First-principles data

Compound  Case  Functional  Remark  Defect transition energy (+2/+1) measured upward from the top of the β-Ga2O3 valence band [eV]  Defect transition energy (+2/0) measured upward from the top of the β-Ga2O3 valence band [eV]
vacant oxygen site near the boundary between amorphous Al2O3 and the (-201) face of β-phase Ga2O3  at a depth of 1.9 Å in amorphous Al2O3 from interface 2, 3-fold coordinated by Al  r2SCAN  one site in one model; one charge is only metastable; a lower structure may be missing; the same calculation in HSE06 missed its lab check  4.34  3.74